{"formula": "Si2N2O", "sg": "Cmc21", "case": "vanadium (V, which isn't a vacancy) on Si's site, charge -2, spin 3/2, about C1 symmetry, nucleus: Si with 1 O at 1.64 Å and 3 N at 1.65 to 1.76 Å, 3.28 Å from the atom with the most spin", "xc": "HSE06", "remark": "the isotropic part lacks core polarization", "principal ²⁹Si hyperfine value (smallest in size) [MHz]": -13.7, "principal ²⁹Si hyperfine value (middle in size) [MHz]": -14.2, "principal ²⁹Si hyperfine value (largest in size) [MHz]": -16.0}
{"formula": "4H-silicon carbide", "case": "interstitial molybdenum atom (Mo(i)), 4H polytype, charge +2, spin 1, about Cs symmetry, nucleus: Si with 4 C at 1.76 to 2.04 Å and 1 Mo at 2.24 Å, 2.24 Å from the atom with the most spin, mean of 2 alike", "xc": "HSE06", "remark": "the ground state is unsure; the isotropic part lacks core polarization", "principal ²⁹Si hyperfine value (smallest in size) [MHz]": 14.3, "principal ²⁹Si hyperfine value (middle in size) [MHz]": 15.8, "principal ²⁹Si hyperfine value (largest in size) [MHz]": 18.2}